First-principles data

CGe2 [P-3m1, #164] | GGA-PBE | density ρ 4.929 g/cc | mean nearest-neighbor separation 2.099 Å | length of lattice vector a 3.713 Å | c-axis length 8.874 Å | first-shell ⟨d⟩ at the Ge site 2.311 Å
Sn2S2SeTe [P3m1] | PBE+D3(BJ) | DOS near EF (about ±0.2 eV) 0.240 states/eV per atom
cubic perovskite CaNbO3 | GGA-PBEsol | softest optical mode frequency at q = 0 (negative if unstable) -87.48 1/cm
RuIrCo [P3m1], at 12 GPa | GGA-PBEsol | DOS near EF (about ±0.4 eV) 1.168 states/eV per atom | largest local spin magnetic moment μ_spin 1.183 μ_B
Hf3NbS8 [I-42m] | GGA-PBEsol (remark: doubtful) | DOS near EF (about ±0.4 eV) 0.345 states/eV per atom
wurtzite GaN [P6_3mc, #186], (0001)-plane biaxial strain: -1% | GW (G0W0 from PBE) | calculated bandgap energy 2.90 eV [measured: unstrained GaN (hexagonal, P63mc): band gap = 3.5 eV (0 K)]
C2TiV [R-3m, #166], (11-20)-plane biaxial strain: -2% | r²SCAN | cell volume per atom 9.2 A^3/atom
Ti3Nb2Ru5 [P2/m], +0.8% uniaxial strain along [100] | r²SCAN | longest Ti–X distance (X = first-shell neighbor) 2.703 Å | mean strain normal to the load axis -0.245 %
AgCLiO3 [P2_1/c, #14], ordered, space group P21, 83% unlike pairs | PBE+D3 (remark: doubtful: it includes the strain energy of another functional's geometry) | total energy with respect to the P21 configuration with 67% unlike-atom pairs -3.543 meV/atom
LiCu7O4 [C2/m] | GGA-PBEsol | ⟨d⟩ from the Li site to its 2 NNs 1.803 Å
ordered MgS0.5Se0.5 [P-4m2, #115] | MACE-MPA-0 (machine-learned potential) | bulk modulus K 52 GPa
MoReSe3Te [P3m1] | r²SCAN | net magnetization 0.14 Bohr magnetons per atom